Task: estimate the HSE06 result for trigonal Sn3SeTe2 (11-20) (space group P-3m1, no. 164) (8.7 Å thin film).
Answer: ionization potential 4.82 eV

Q: What does r²SCAN give for the (110) surface of Sc5CoAg4 (space group P4/mmm) (9.2 Å film)?
A: The magnetic moment per atom is 0.03 μB/atom.

Task: estimate the vdW-DF2 result for the (001) surface of Ca8Y (space group I4/mmm) (10.9 Å film) (remark: doubtful).
Answer: DOS near E_F (about ±0.2 eV) 1.567 states/eV per atom

Q: What does r²SCAN give for neutral antisite Ag on the Pt sublattice in tetragonal PtAgCu3 (space group I4mm, no. 107) (25-atom supercell) (remark: doubtful)?
A: The DOS near E_F (about ±0.4 eV) is 0.345 states/eV per atom.